We ran r²SCAN on La$_{3}$Rh$_{4}$Ge$_{4}$ in Immm and found that its density is 8.24 g/cm3, its formation energy ΔE$_{cp}$ relative to the most competing phases is -17 meV per atom, its energy of cohesion is 5.45 eV/atom and its DOS at E$_{F}$ is 0.48 per eV per atom. Experimentally, La3Rh4Ge4 (Immm) has a density of 8.32 g/cm³ (U3Ni4Si4 type).

When K$_{2}$TeSe$_{3}$ in P2$_{1}$/c is calculated with r²SCAN+rVV10, the density is 3.55 g/cm3, the formation energy ΔE$_{cp}$ relative to the most competing phases is 8 meV per atom and the energy of cohesion is 2.91 eV/atom.

When PdCd$_{6}$ in Cmcm is calculated with r²SCAN, the density is 9.02 g/cm3, the formation energy ΔE$_{cp}$ relative to the most competing phases is 8 meV per atom, the energy of cohesion is 1.68 eV/atom and the DOS at E$_{F}$ is 0.28 per eV per atom.

We ran r²SCAN on PdAg2S in Cmcm and found that its density is 8.46 g/cm3, its formation energy ΔE$_{cp}$ relative to the most competing phases is 38 meV per atom, its energy of cohesion is 3.39 eV/atom and its DOS at E$_{F}$ is 0.10 per eV per atom.